First-principles data

SiS2 in I4/mcm
functional: r2SCAN+D3(BJ)
directionally averaged hole effective mass (harmonic mean): 1.750 mₑ

CBrN in Pmmn
functional: r2SCAN+D3(BJ)
remark: doubtful
directionally averaged hole effective mass (harmonic mean): 1.928 mₑ

BePb3S4 in I-42m
functional: LDA
remark: doubtful: the gap is so narrow that the bands may be inverted
directionally averaged hole effective mass (harmonic mean): 0.479 mₑ

C2Cl4N3P in Cmcm, +1% biaxial strain in the (001) plane, other dimensions held
functional: mBJ
directionally averaged hole effective mass (harmonic mean): 2.671 mₑ

urea (CH4N2O), at 3 GPa
functional: MGGAC
directionally averaged hole effective mass (harmonic mean): 5.005 mₑ

SrBaHf2O6 in P4/mmm
functional: MS2
remark: doubtful
directionally averaged hole effective mass (harmonic mean): 1.245 mₑ

ordered CdHf0.5Ti0.5O3 in R3, +3% uniaxial strain along [0001]
functional: HSE06
remark: doubtful
directionally averaged hole effective mass (harmonic mean): 1.658 mₑ

Lu6TeO12 in R-3
functional: PBEsol
directionally averaged hole effective mass (harmonic mean): 2.099 mₑ

FrRb2VTe4 in I-42m, on the lattice of FrRb2TaTe4
functional: r²SCAN
directionally averaged hole effective mass (harmonic mean): 0.907 mₑ

ZnIn4P4Se in R3m, on the lattice of ZnIn4P4S
functional: PBEsol
directionally averaged hole effective mass (harmonic mean): 0.162 mₑ

Ca5BiPO2 in Cm
functional: PBEsol+D3(BJ)
directionally averaged hole effective mass (harmonic mean): 0.525 mₑ

2H-LiTaS2 in P63/mmc, -1% uniaxial strain along [1-100]
functional: r²SCAN
directionally averaged hole effective mass (harmonic mean): 0.567 mₑ
E(ε) − E(0): 1.060 meV atom⁻¹
applied uniaxial stress (σ > 0 for tension): -2.086 GPa

Ne in Im-3m, +1% biaxial strain in the (001) plane
functional: r2SCAN+D3(BJ)
remark: doubtful: two programs disagree under rVV10
directionally averaged hole effective mass (harmonic mean): 5.611 mₑ

In5GaAlN7 in R3m
functional: MS0
remark: doubtful
directionally averaged hole effective mass (harmonic mean): 0.659 mₑ

Li2ZnGeS2Se2 in Fmm2
functional: r²SCAN
remark: doubtful
directionally averaged hole effective mass (harmonic mean): 0.895 mₑ

C7H7IN2O in P-1
functional: vdW-DF3-opt2
remark: doubtful
directionally averaged hole effective mass (harmonic mean): 2.779 mₑ